Relaxed structures from a DFT study of Cu on Zr's site in HfZrO4 (P21)

They can include metastable forms and reference structures, such as a clean host or a free molecule. Learned potentials proposed many of the starting structures, and made any amorphous part.

A periodic cell (CuHf32O128Zr31, charge -1, atomic moments summing to 1.9 μB), relaxed in r2SCAN with forces of up to 0.14 eV/Å left:
192
Lattice="10.1016 -10.1551 -0.0009 -10.1016 -10.1551 0.0009 -10.097 0 -10.5312" pbc="T T T"
Hf -19.02 -10.152 -10.377
Hf -13.971 -10.158 -10.36
Hf -3.867 -10.155 -10.354
Hf -8.927 -10.143 -10.362
Hf -13.986 -5.07 -10.356
Hf -8.926 -5.066 -10.353
Hf -8.939 -15.264 -10.317
Hf -13.969 -15.228 -10.348
O -7.901 -17.061 -9.828
O -12.944 -11.956 -9.833
O -2.859 -11.96 -9.832
O -7.896 -11.931 -9.836
O -12.949 -6.87 -9.822
O -7.895 -6.868 -9.824
O -2.848 -6.871 -9.834
O -7.9 -1.805 -9.838
O -10.298 -13.955 -9.331
O -5.248 -13.965 -9.337
O -15.343 -8.888 -9.331
O -10.294 -8.87 -9.327
O -5.245 -8.887 -9.334
O -0.15 -8.869 -9.337
O -10.299 -3.792 -9.326
O -5.246 -3.807 -9.332
O -10.276 -16.505 -9.122
O -5.228 -16.504 -9.131
O -15.318 -11.433 -9.123
O -10.285 -11.408 -9.132
O -5.229 -11.423 -9.117
O -0.189 -11.404 -9.139
O -10.283 -6.333 -9.112
O -5.234 -6.344 -9.125
O -7.935 -19.694 -8.612
O -12.988 -14.536 -8.601
O -7.944 -14.484 -8.616
O -2.894 -14.526 -8.606
O -12.99 -9.439 -8.611
O -7.943 -9.439 -8.607
O -2.874 -9.435 -8.613
O -7.95 -4.365 -8.598
Cu -8.823 -17.956 -8.253
Zr -13.948 -12.707 -8.057
Zr -8.926 -12.666 -8.067
Zr -3.869 -12.694 -8.05
Zr -13.973 -7.604 -8.06
Zr -8.917 -7.597 -8.06
Zr -3.866 -7.606 -8.063
Zr -8.92 -2.51 -8.069
Zr -11.24 -15.264 -7.719
Zr -6.305 -15.283 -7.735
Zr -16.316 -10.16 -7.726
Zr -11.284 -10.13 -7.727
Zr -6.233 -10.146 -7.732
Zr -1.137 -10.084 -7.729
Zr -11.288 -5.053 -7.725
Zr -6.236 -5.065 -7.73
O -7.274 -17.103 -7.216
O -12.26 -11.958 -7.188
O -7.217 -11.971 -7.185
O -2.153 -11.971 -7.195
O -12.269 -6.894 -7.18
O -7.21 -6.906 -7.183
O -2.191 -6.912 -7.182
O -7.198 -1.852 -7.194
O -4.895 -13.98 -6.68
O -9.92 -13.915 -6.676
O -14.961 -8.89 -6.673
O -9.922 -8.863 -6.664
O -4.865 -8.884 -6.668
O 0.227 -8.798 -6.701
O -9.923 -3.782 -6.667
O -4.883 -3.805 -6.67
O -4.895 -16.516 -6.465
O -14.95 -11.427 -6.455
O -9.91 -11.393 -6.463
O -4.855 -11.424 -6.459
O 0.202 -11.384 -6.477
O -9.911 -6.326 -6.458
O -4.864 -6.339 -6.456
O 0.037 -6.216 -6.318
O -7.27 -14.491 -5.963
O -2.216 -14.475 -5.967
O 2.883 -9.459 -5.956
O -12.306 -9.398 -5.961
O -7.253 -9.404 -5.965
O -2.177 -9.422 -5.971
O -7.256 -4.338 -5.959
O -2.231 -4.287 -5.971
Hf -6.287 -17.784 -5.475
Hf -11.281 -12.683 -5.441
Hf -6.231 -12.7 -5.446
Hf -1.176 -12.669 -5.449
Hf -11.28 -7.602 -5.431
Hf -6.223 -7.607 -5.428
Hf -1.154 -7.593 -5.438
Hf -6.23 -2.533 -5.431
Hf -8.949 -15.226 -5.087
Hf -3.901 -15.231 -5.106
Hf -13.987 -10.141 -5.09
Hf -8.928 -10.145 -5.091
Hf -3.866 -10.149 -5.102
Hf 1.173 -10.117 -5.117
Hf -8.934 -5.063 -5.09
Hf -3.871 -5.067 -5.097
O -2.857 -17.02 -4.568
O -7.899 -11.945 -4.565
O -2.85 -11.946 -4.566
O 2.192 -11.948 -4.574
O -7.903 -6.867 -4.562
O -2.845 -6.856 -4.556
O 2.184 -6.873 -4.555
O -2.849 -1.781 -4.556
O -5.25 -13.95 -4.071
O -0.205 -13.946 -4.071
O -10.298 -8.87 -4.064
O -5.242 -8.878 -4.07
O -0.193 -8.87 -4.07
O 4.847 -8.868 -4.072
O -5.248 -3.798 -4.065
O -0.207 -3.794 -4.062
O -5.241 -16.488 -3.862
O -0.185 -16.489 -3.862
O -10.282 -11.409 -3.859
O -5.228 -11.417 -3.863
O -0.184 -11.407 -3.874
O 4.866 -11.413 -3.858
O -5.241 -6.339 -3.853
O -0.173 -6.342 -3.785
O -2.897 -19.591 -3.337
O -7.945 -14.512 -3.322
O -2.904 -14.525 -3.35
O 2.151 -14.519 -3.341
O -7.942 -9.437 -3.341
O -2.891 -9.441 -3.348
O 2.156 -9.444 -3.345
O -2.9 -4.362 -3.333
Zr -3.879 -17.749 -2.8
Zr -8.921 -12.679 -2.798
Zr -3.866 -12.684 -2.801
Zr 1.177 -12.674 -2.803
Zr -8.923 -7.596 -2.794
Zr -3.866 -7.596 -2.802
Zr 1.185 -7.603 -2.779
Zr -3.871 -2.522 -2.796
Zr -6.237 -15.219 -2.468
Zr -1.191 -15.218 -2.466
Zr -11.29 -10.135 -2.462
Zr -6.229 -10.144 -2.471
Zr -1.182 -10.138 -2.474
Zr 3.866 -10.139 -2.47
Zr -6.244 -5.062 -2.457
Zr -1.189 -5.061 -2.455
O -2.161 -17.06 -1.918
O -7.208 -11.981 -1.921
O -2.155 -11.982 -1.928
O 2.891 -11.989 -1.925
O -7.214 -6.907 -1.909
O -2.167 -6.903 -1.907
O 2.894 -6.899 -1.913
O -2.163 -1.821 -1.918
O -4.874 -13.955 -1.404
O 0.174 -13.955 -1.407
O -9.918 -8.874 -1.405
O -4.866 -8.881 -1.406
O 0.174 -8.878 -1.399
O 5.233 -8.878 -1.402
O -4.877 -3.801 -1.405
O 0.177 -3.798 -1.395
O -4.856 -16.491 -1.193
O 0.191 -16.489 -1.201
O -9.908 -11.417 -1.204
O -4.853 -11.418 -1.2
O 0.195 -11.412 -1.203
O 5.238 -11.417 -1.192
O -4.858 -6.34 -1.197
O 0.189 -6.338 -1.167
O -2.208 -14.484 -0.705
O 2.84 -14.508 -0.687
O -7.244 -9.417 -0.704
O -2.204 -9.414 -0.7
O 2.842 -9.4 -0.704
O 7.917 -9.414 -0.682
O -2.209 -4.326 -0.689
O 2.85 -4.332 -0.689
Hf -6.218 -12.692 -0.169
Hf -1.169 -12.693 -0.172
Hf 3.87 -12.7 -0.161
Hf -6.219 -7.62 -0.162
Hf -1.181 -7.609 -0.161
Hf 3.88 -7.608 -0.167
Hf -1.181 -2.525 -0.164
Hf -1.154 -17.747 -0.146

A periodic cell (CuHf16O64Zr15, charge +3), relaxed in r2SCAN with forces of up to 0.69 eV/Å left:
96
Lattice="-0.0046 0 10.5321 10.0993 0 5.2652 -0.0023 10.1551 5.266" pbc="T T T"
O 2.128 0.613 1.891
Cu 1.354 2.254 2.354
O 0.422 3.814 2.812
O 2.913 3.049 3.243
O 0.289 1.327 3.772
O 5.268 1.247 3.87
O 0.154 6.34 3.883
O 0.158 3.817 4.238
O 7.898 0.644 4.5
O 2.802 5.853 4.511
O 2.895 0.682 4.567
Hf 3.829 2.478 5.11
Hf 1.215 5.177 5.528
O 2.241 3.361 6.01
O 7.369 3.395 6.01
O 2.211 8.449 5.963
O 4.832 6.356 6.435
O 4.873 1.271 6.472
O 9.992 1.486 6.453
O 4.898 3.802 6.673
O 2.195 0.786 7.142
O 7.282 0.798 7.103
O 7.158 5.829 7.142
O 2.185 5.888 7.186
Zr 1.169 2.523 7.715
Zr 6.243 2.56 7.729
Zr 6.215 7.644 7.711
Zr 1.168 7.705 7.734
Zr 3.872 -0.001 8.041
Zr 8.944 0.059 8.03
Zr 3.89 5.11 8.037
Zr 8.765 5.162 8.127
Zr 3.904 10.148 8.072
O 7.947 3.291 8.632
O 2.893 8.344 8.612
O 7.952 8.273 8.579
O 2.736 3.379 8.752
O 0.122 1.253 9.034
O 5.225 1.282 9.125
O 5.232 6.349 9.109
O 0.21 6.358 9.123
O 5.205 3.808 9.309
O 0.187 8.919 9.313
O 5.254 8.883 9.306
O 0.035 3.816 9.527
O 2.818 0.789 9.774
O 7.915 0.757 9.777
O 2.875 5.857 9.807
O 7.862 5.851 9.831
Hf 3.868 2.529 10.349
Hf 8.828 2.491 10.403
Hf 3.89 7.636 10.363
Hf 8.928 7.655 10.362
Hf 1.144 0.046 10.61
Hf 1.254 5.104 10.622
Hf 6.176 5.087 10.696
Hf 1.219 10.114 10.678
Hf 6.202 10.125 10.705
O 7.194 3.28 11.218
O 2.223 8.362 11.245
O 7.248 8.362 11.236
O 2.055 3.182 11.283
O 9.916 1.214 11.649
O 4.821 1.262 11.723
O 4.843 6.35 11.727
O 9.893 6.409 11.761
O 4.799 3.813 11.89
O 4.886 8.886 11.93
O 9.904 8.992 11.881
O 9.914 3.809 11.963
O 7.216 0.751 12.398
O 2.185 5.803 12.379
O 7.199 5.772 12.431
Zr 6.149 2.538 12.965
Zr 1.197 7.562 13.013
Zr 6.263 7.607 13.006
Zr 3.827 5.088 13.297
Zr 8.888 5.099 13.353
O 7.841 3.257 13.848
O 2.862 8.353 13.874
O 7.962 8.361 13.865
O 5.195 6.333 14.373
O 5.12 3.781 14.59
O 0.192 8.889 14.57
O 5.24 8.886 14.582
O 7.833 5.88 15.045
Hf 8.762 2.415 15.493
Hf 3.875 7.635 15.601
Hf 8.919 7.593 15.609
Hf 6.181 5.092 15.934
Hf 6.215 10.148 15.948
O 7.28 8.408 16.499
O 9.86 6.124 16.97
O 9.939 8.776 17.177
O 4.87 8.896 17.169
Zr 8.895 10.076 18.491

A periodic cell (CuHf16O64Zr15, charge +3), relaxed in r2SCAN with forces of up to 0.50 eV/Å left:
96
Lattice="-0.0046 0 10.5321 10.0993 0 5.2652 -0.0023 10.1551 5.266" pbc="T T T"
O 2.094 0.643 1.92
Cu 1.022 2.26 2.104
Zr 3.881 -0.001 2.83
O 1.896 3.353 3.312
O 0.103 1.397 3.696
O 5.248 1.27 3.916
O 0.731 3.896 3.91
O 0.157 6.315 3.892
O 2.836 0.839 4.524
O 7.942 0.735 4.578
Hf 3.902 2.454 5.282
Hf 1.251 5.188 5.547
O 7.244 3.279 5.967
O 2.289 3.397 6.023
O 2.236 8.395 5.999
O 9.916 1.247 6.354
O 4.923 1.261 6.528
O 4.87 6.326 6.46
O 4.92 3.781 6.75
O 2.259 0.813 7.136
O 7.241 0.734 7.199
O 7.222 5.781 7.161
O 2.206 5.874 7.22
Zr 1.166 2.56 7.695
Zr 6.24 7.616 7.743
Zr 6.306 2.552 7.79
Zr 1.169 7.681 7.776
Zr 8.913 5.111 8.014
Zr 3.891 5.081 8.097
O 7.939 8.323 8.624
O 2.838 3.282 8.704
O 8.072 3.296 8.653
O 2.879 8.368 8.665
O 0.181 1.262 9.045
O 5.238 6.344 9.142
O 5.25 1.275 9.168
O 0.198 6.374 9.154
O 0.155 3.824 9.269
O 0.198 8.948 9.343
O 5.245 8.891 9.339
O 5.258 3.798 9.357
O 2.876 0.718 9.819
O 7.904 0.735 9.847
O 7.895 5.803 9.821
O 2.859 5.799 9.861
Hf 3.896 2.504 10.363
Hf 8.858 2.461 10.384
Hf 3.887 7.617 10.38
Hf 8.926 7.603 10.364
Hf 1.168 5.045 10.694
Hf 6.234 5.076 10.702
Hf 1.237 10.136 10.699
Hf 6.259 10.134 10.71
O 2.078 3.125 11.206
O 7.185 3.236 11.225
O 7.271 8.365 11.25
O 2.242 8.407 11.274
O 9.967 1.247 11.659
O 4.822 1.249 11.777
O 9.899 3.825 11.814
O 4.859 6.353 11.756
O 9.916 6.39 11.784
O 4.896 8.886 11.944
O 9.923 8.91 11.913
O 4.756 3.791 11.975
O 2.168 5.804 12.413
O 7.203 5.783 12.438
O 7.222 0.752 12.465
Zr 6.177 2.54 13.011
Zr 1.196 7.593 13.017
Zr 6.269 7.635 13.012
Zr 8.91 5.125 13.333
Zr 3.882 5.207 13.294
Zr 3.892 10.144 13.345
Zr 8.92 10.147 13.299
O 7.841 3.314 13.89
O 2.892 8.334 13.898
O 7.97 8.319 13.889
O 5.258 6.346 14.396
O 4.93 3.792 14.615
O 0.2 8.853 14.586
O 5.266 8.885 14.614
O 7.885 5.826 15.094
O 2.841 5.874 15.057
Hf 8.891 2.56 15.556
Hf 3.91 7.626 15.645
Hf 8.928 7.624 15.64
Hf 1.196 10.115 15.882
Hf 6.202 5.054 15.958
Hf 6.216 10.142 16.002
O 7.272 8.385 16.531
O 9.906 6.305 16.992
O 9.885 3.747 17.171
O 4.875 8.877 17.219
O 9.947 8.856 17.208
Zr 8.913 10.122 18.563

A periodic cell (CuHf16O64Zr15, charge -2, atomic moments summing to 1 μB), relaxed in r2SCAN with forces of up to 0.12 eV/Å left:
96
Lattice="-0.0046 0 10.5321 10.0993 0 5.2652 -0.0023 10.1551 5.266" pbc="T T T"
O 2.118 0.742 1.994
Zr 3.837 0.045 2.806
Cu 1.367 2.349 2.988
O 2.98 3.28 3.358
O 0.127 1.246 3.924
O 5.217 1.29 3.879
O 0.189 6.367 3.866
O 0.194 3.816 4.085
O 2.849 0.751 4.611
O 7.846 0.759 4.552
O 2.837 5.849 4.579
Hf 3.882 2.574 5.099
Hf 1.163 5.09 5.423
Hf 1.151 0.032 5.459
Hf 6.204 0.024 5.455
O 2.188 3.288 5.962
O 7.198 3.253 5.967
O 2.209 8.403 6
O 9.753 1.194 6.431
O 4.826 1.29 6.49
O 4.855 6.371 6.471
O 4.852 3.839 6.676
O 2.131 0.715 7.224
O 7.155 0.701 7.22
O 2.155 5.797 7.185
O 7.216 5.785 7.203
Zr 1.177 2.58 7.749
Zr 6.212 2.559 7.744
Zr 6.235 7.634 7.748
Zr 1.186 7.628 7.762
Zr 8.913 0.042 8.049
Zr 8.968 5.049 8.031
Zr 3.847 0.038 8.098
Zr 3.853 5.104 8.084
O 2.923 3.239 8.572
O 7.924 3.251 8.617
O 7.94 8.342 8.617
O 2.886 8.358 8.621
O 5.225 1.279 9.147
O 0.147 6.373 9.13
O 5.229 6.366 9.128
O 0.175 1.309 9.162
O 0.24 3.837 9.29
O 5.236 3.835 9.354
O 0.189 8.895 9.357
O 5.239 8.9 9.358
O 7.876 0.753 9.845
O 7.904 5.837 9.839
O 2.812 5.896 9.796
O 2.823 0.781 9.874
Hf 3.849 2.578 10.406
Hf 8.928 2.557 10.359
Hf 3.855 7.636 10.374
Hf 8.919 7.624 10.372
Hf 6.208 0.025 10.716
Hf 6.236 5.096 10.705
Hf 1.133 0.07 10.781
Hf 1.167 5.065 10.756
O 7.265 3.298 11.249
O 2.316 3.477 11.181
O 2.191 8.402 11.249
O 7.248 8.378 11.242
O 4.863 6.368 11.708
O 9.906 6.358 11.729
O 4.842 1.297 11.755
O 9.885 1.31 11.768
O 9.913 3.835 11.936
O 4.933 3.839 11.966
O 4.851 8.906 11.969
O 9.922 8.866 11.976
O 7.197 0.72 12.46
O 7.214 5.812 12.462
O 2.169 5.891 12.459
Zr 6.246 2.566 13.033
Zr 6.216 7.634 13.016
Zr 1.159 7.678 13.015
Zr 3.82 5.065 13.312
Zr 8.922 5.099 13.336
Zr 8.902 0.051 13.375
O 7.956 3.271 13.892
O 7.921 8.335 13.885
O 2.875 8.363 13.905
O 5.205 6.357 14.386
O 5.28 3.828 14.616
O 0.175 8.926 14.64
O 5.228 8.902 14.626
O 7.885 5.837 15.11
Hf 3.856 7.633 15.642
Hf 8.917 7.637 15.637
Hf 8.958 2.584 15.681
Hf 6.221 5.09 15.983
O 7.235 8.367 16.507
O 9.909 6.426 17.028
O 9.775 3.917 17.057
O 4.862 8.909 17.23
O 9.896 8.94 17.221

A periodic cell (CuHf16O64Zr15, charge +3), relaxed in HSE06 with forces of up to 0.20 eV/Å left:
96
Lattice="-0.0046 0 10.5321 10.0993 0 5.2652 -0.0023 10.1551 5.266" pbc="T T T"
O 1.83 0.449 1.96
O 0.691 1.184 2.357
Cu 1.308 3.379 2.467
O 2.871 3.316 3.355
O 5.228 1.264 3.894
O 0.145 6.248 3.863
O 0.266 3.649 4.037
O 2.773 0.776 4.508
O 2.823 5.872 4.541
O 7.928 0.769 4.599
Hf 3.837 2.539 5.12
Hf 6.213 0.032 5.461
Hf 1.182 5.054 5.451
O 2.229 3.321 6.047
O 7.282 3.31 6.026
O 2.245 8.349 5.996
O 9.941 1.111 6.47
O 4.837 1.29 6.499
O 4.875 6.355 6.476
O 4.88 3.817 6.702
O 2.215 0.72 7.236
O 7.171 0.768 7.202
O 2.175 5.826 7.187
O 7.236 5.846 7.183
Zr 1.17 2.53 7.712
Zr 1.206 7.629 7.729
Zr 6.213 7.619 7.734
Zr 6.21 2.574 7.763
Zr 3.914 0.022 8.108
Zr 3.847 5.067 8.068
Zr 8.866 5.051 8.055
Zr 3.9 10.141 8.144
O 2.818 3.269 8.697
O 7.895 3.299 8.663
O 2.858 8.373 8.664
O 7.853 8.381 8.681
O 0.148 1.223 9.064
O 0.187 6.422 9.133
O 5.216 6.359 9.122
O 5.256 1.294 9.195
O 0.172 3.83 9.314
O 5.2 3.819 9.346
O 5.205 8.921 9.33
O 0.123 9.066 9.338
O 8.034 0.742 9.737
O 2.853 5.822 9.823
O 7.871 5.808 9.823
O 2.875 0.754 9.896
Hf 3.853 2.559 10.414
Hf 8.828 2.562 10.409
Hf 3.881 7.59 10.361
Hf 8.882 7.551 10.391
Hf 6.244 0.028 10.726
Hf 1.161 5.112 10.667
Hf 6.197 5.072 10.702
Hf 1.287 10.015 10.821
O 7.207 3.28 11.275
O 2.204 8.271 11.306
O 2.176 3.337 11.371
O 7.317 8.473 11.368
O 10.028 1.267 11.536
O 4.798 1.267 11.822
O 9.915 6.311 11.751
O 4.857 6.353 11.752
O 9.879 3.79 11.938
O 9.93 8.794 11.908
O 4.855 8.892 11.948
O 4.869 3.818 11.964
O 7.262 0.805 12.42
O 7.221 5.826 12.437
O 2.17 5.789 12.459
Zr 6.189 2.567 13.037
Zr 6.159 7.583 12.994
Zr 1.189 7.536 13.063
Zr 8.701 9.872 13.211
Zr 3.865 5.091 13.349
Zr 8.912 5.127 13.335
O 7.887 3.303 13.916
O 7.884 8.222 13.925
O 2.817 8.433 13.948
O 5.225 6.34 14.398
O 5.193 3.805 14.614
O 0.126 8.779 14.577
O 5.259 8.897 14.597
O 7.927 5.81 15.116
Hf 8.891 2.584 15.575
Hf 3.904 7.609 15.638
Hf 8.941 7.625 15.688
Hf 1.22 9.978 15.773
Hf 6.236 5.073 15.977
O 7.285 8.431 16.552
O 9.913 6.332 17.012
O 9.928 3.78 17.226
O 4.888 8.913 17.222
O 9.947 8.852 17.276
Zr 8.859 10.103 18.588

A periodic cell (CuHf16O64Zr15, charge +2, net moment 1 μB), relaxed in HSE06 with forces of up to 0.22 eV/Å left:
96
Lattice="-0.0046 0 10.5321 10.0993 0 5.2652 -0.0023 10.1551 5.266" pbc="T T T"
O 2.05 0.711 1.923
Cu 0.983 2.24 2.006
Zr 3.852 0.007 2.821
O 0.184 6.369 3.845
O 0.037 1.232 3.917
O 5.225 1.256 3.893
O 0.07 3.896 4.22
O 2.791 0.863 4.493
O 7.918 0.759 4.556
Hf 3.915 2.44 5.276
Hf 1.173 5.096 5.441
O 2.226 3.315 5.931
O 7.228 3.268 5.977
O 2.234 8.38 5.998
O 4.907 1.227 6.524
O 9.855 1.21 6.452
O 4.867 6.319 6.462
O 4.884 3.772 6.746
O 7.234 0.71 7.198
O 2.258 0.795 7.165
O 2.204 5.842 7.179
O 7.221 5.762 7.184
Zr 1.203 2.544 7.765
Zr 6.29 2.54 7.762
Zr 1.192 7.623 7.752
Zr 6.255 7.572 7.758
Zr 8.963 5.019 8.108
Zr 3.86 5.088 8.082
O 7.933 3.251 8.635
O 2.845 8.411 8.64
O 7.894 8.381 8.636
O 2.852 3.308 8.73
O 0.185 1.284 9.111
O 5.204 6.344 9.127
O 0.168 6.36 9.131
O 5.29 1.248 9.156
O 5.282 3.803 9.332
O 0.181 8.883 9.345
O 5.201 8.893 9.348
O 0.181 3.823 9.383
O 7.992 0.708 9.834
O 2.867 0.789 9.833
O 7.889 5.847 9.792
O 2.811 5.888 9.789
Hf 4.026 2.5 10.329
Hf 8.935 2.594 10.435
Hf 3.853 7.628 10.373
Hf 8.925 7.597 10.358
Hf 6.255 5.084 10.711
Hf 1.142 5.16 10.69
Hf 6.257 10.117 10.7
Hf 1.189 10.154 10.719
O 7.249 3.301 11.276
O 2.218 8.433 11.272
O 7.27 8.369 11.271
O 2.461 3.52 11.358
O 4.864 6.35 11.739
O 4.851 1.246 11.776
O 9.954 1.274 11.756
O 9.905 6.343 11.752
O 9.941 8.86 11.938
O 4.921 3.814 11.973
O 4.884 8.873 11.976
O 9.947 3.799 12.051
O 7.242 0.767 12.45
O 7.235 5.826 12.444
O 2.21 5.941 12.385
O 2.439 3.313 12.77
Zr 6.207 2.532 13.03
Zr 1.183 7.634 13.015
Zr 6.237 7.614 13.009
Zr 3.879 5.177 13.247
Zr 8.917 0.003 13.329
Zr 8.906 5.102 13.344
Zr 8.867 10.061 13.298
Zr 3.883 10.126 13.36
O 7.84 3.326 13.928
O 7.916 8.316 13.903
O 2.848 8.387 13.924
O 5.229 6.33 14.365
O 4.933 3.777 14.597
O 0.166 8.889 14.589
O 5.237 8.866 14.627
O 2.83 5.801 15.007
O 7.881 5.824 15.101
Hf 8.891 2.555 15.596
Hf 3.882 7.584 15.644
Hf 8.918 7.611 15.652
Hf 1.208 10.091 15.916
Hf 6.213 5.049 15.982
Hf 6.253 10.11 16.018
O 7.259 8.36 16.542
O 9.885 6.304 17.017
O 10.01 3.696 17.228
O 4.891 8.873 17.247
O 9.922 8.875 17.227

A periodic cell (CuHf16O64Zr15, charge +1, net moment 2 μB), relaxed in HSE06 with forces of up to 0.36 eV/Å left:
96
Lattice="-0.0046 0 10.5321 10.0993 0 5.2652 -0.0023 10.1551 5.266" pbc="T T T"
O 2.104 0.596 1.936
Cu 1.012 2.187 2.245
O 0.176 1.342 3.775
O 0.192 6.393 3.845
O 5.256 1.269 3.888
O 0.046 3.934 4.215
O 2.859 0.819 4.516
O 2.849 5.785 4.492
O 7.93 0.741 4.561
Hf 3.936 2.451 5.25
Hf 1.189 0.041 5.404
Hf 1.165 5.1 5.437
O 7.188 3.246 5.948
O 2.224 3.294 5.905
O 2.192 8.323 5.962
O 9.883 1.219 6.428
O 4.898 1.235 6.518
O 4.855 6.32 6.468
O 4.863 3.779 6.738
O 7.231 0.708 7.196
O 2.234 0.779 7.163
O 2.182 5.811 7.204
O 7.21 5.76 7.182
Zr 1.191 2.55 7.745
Zr 1.179 7.635 7.732
Zr 6.274 2.541 7.753
Zr 6.247 7.579 7.75
Zr 8.919 0 8.065
Zr 8.968 5.038 8.087
Zr 3.849 5.088 8.099
Zr 3.878 10.146 8.087
O 7.926 3.247 8.605
O 2.869 8.34 8.627
O 7.905 8.373 8.616
O 2.839 3.282 8.746
O 0.178 1.295 9.093
O 5.201 6.346 9.129
O 0.181 6.368 9.15
O 5.248 1.266 9.151
O 5.274 3.804 9.326
O 0.19 8.92 9.324
O 5.213 8.887 9.348
O 0.202 3.817 9.375
O 7.934 0.711 9.834
O 2.857 0.769 9.839
O 7.886 5.86 9.797
O 2.835 5.807 9.851
Hf 4 2.504 10.338
Hf 8.938 2.56 10.371
Hf 3.848 7.618 10.378
Hf 8.929 7.614 10.353
Hf 1.103 5.139 10.735
Hf 6.256 5.089 10.701
Hf 6.268 10.124 10.701
O 7.246 8.345 11.247
O 2.203 8.437 11.244
O 7.254 3.295 11.254
O 2.339 3.29 11.558
O 9.948 1.286 11.713
O 4.871 6.358 11.749
O 4.855 1.254 11.775
O 9.898 6.35 11.754
O 4.893 3.825 11.932
O 9.916 8.872 11.932
O 9.95 3.809 12.037
O 4.878 8.88 11.971
O 2.194 5.918 12.393
O 7.231 0.761 12.455
O 7.228 5.809 12.457
Zr 6.219 2.548 13.009
O 2.559 3.324 13.002
Zr 6.25 7.632 13.01
Zr 1.168 7.66 12.994
Zr 8.914 0.018 13.323
Zr 8.913 5.1 13.346
Zr 3.877 5.181 13.255
Zr 3.867 10.128 13.354
O 7.866 3.311 13.918
O 7.933 8.336 13.889
O 2.864 8.36 13.897
O 5.244 6.346 14.38
O 4.98 3.79 14.581
O 0.173 8.905 14.569
O 5.233 8.88 14.618
O 7.896 5.822 15.109
Hf 8.915 2.564 15.633
Hf 3.879 7.588 15.64
Hf 8.917 7.642 15.633
Hf 1.183 10.111 15.933
Hf 6.211 5.058 15.977
Hf 6.251 10.128 15.994
O 7.243 8.353 16.527
O 9.892 6.369 17.021
O 9.922 3.784 17.199
O 4.875 8.865 17.238
O 9.916 8.914 17.198

A periodic cell (CuHf16O64Zr15, net moment 1 μB), relaxed in HSE06 with forces of up to 0.11 eV/Å left:
96
Lattice="-0.0046 0 10.5321 10.0993 0 5.2652 -0.0023 10.1551 5.266" pbc="T T T"
O 2.189 0.635 1.916
Cu 1.18 2.279 2.238
O 2.631 3.211 3.305
O 5.253 1.271 3.848
O 0.211 1.354 3.78
O 0.188 6.398 3.847
O 0.028 3.947 4.199
O 2.857 5.796 4.533
O 2.909 0.702 4.554
O 7.942 0.734 4.567
Hf 3.895 2.48 5.147
Hf 1.195 0.035 5.401
Hf 1.151 5.103 5.432
O 2.199 3.284 5.883
O 7.204 3.253 5.956
O 2.197 8.339 5.963
O 9.967 1.273 6.445
O 4.883 1.25 6.476
O 4.864 6.328 6.461
O 4.858 3.787 6.71
O 7.255 0.733 7.18
O 2.206 0.754 7.163
O 2.17 5.805 7.198
O 7.221 5.778 7.182
Zr 1.173 2.545 7.735
Zr 1.178 7.627 7.735
Zr 6.261 7.584 7.734
Zr 6.235 2.539 7.752
Zr 8.958 0.043 8.067
Zr 3.849 5.078 8.081
Zr 8.958 5.051 8.077
Zr 3.903 10.125 8.076
O 2.861 3.253 8.612
O 7.884 3.272 8.617
O 2.888 8.306 8.606
O 7.922 8.374 8.603
O 0.18 1.289 9.09
O 5.24 1.254 9.116
O 5.211 6.343 9.111
O 0.174 6.367 9.121
O 0.181 3.82 9.338
O 0.202 8.921 9.315
O 5.238 8.879 9.338
O 5.215 3.803 9.358
O 2.866 0.731 9.809
O 7.933 0.733 9.815
O 2.852 5.776 9.85
O 7.868 5.875 9.806
Hf 8.925 7.628 10.346
Hf 3.866 2.516 10.369
Hf 8.937 2.561 10.352
Hf 3.862 7.602 10.367
Hf 6.238 5.079 10.694
Hf 6.261 10.14 10.701
Hf 1.163 5.028 10.759
O 2.203 8.388 11.236
O 7.25 8.357 11.243
O 2.168 3.203 11.277
O 7.239 3.3 11.252
O 4.865 1.257 11.737
O 9.935 1.287 11.708
O 4.867 6.344 11.741
O 9.896 6.367 11.742
O 9.925 8.903 11.929
O 4.823 3.792 11.989
O 9.941 3.818 12.011
O 4.891 8.877 11.961
O 7.233 0.751 12.446
O 2.191 5.837 12.447
O 7.222 5.804 12.458
Zr 6.23 2.549 12.997
Zr 1.176 7.64 12.981
Zr 6.266 7.628 13.008
Zr 8.921 0.019 13.312
Zr 8.921 5.096 13.344
Zr 3.877 5.15 13.309
Zr 3.872 10.139 13.324
O 7.884 3.296 13.906
O 2.877 8.338 13.877
O 7.944 8.352 13.877
O 5.232 6.351 14.372
O 5.109 3.804 14.597
O 0.187 8.91 14.566
O 5.241 8.88 14.604
O 7.895 5.828 15.098
Hf 8.927 2.567 15.642
Hf 3.883 7.604 15.632
Hf 8.938 7.626 15.626
Hf 1.188 10.134 15.935
Hf 6.224 5.054 15.972
Hf 6.246 10.145 15.966
O 7.258 8.358 16.511
O 9.922 6.355 17.012
O 9.875 3.799 17.203
O 4.89 8.863 17.22
O 9.925 8.905 17.195
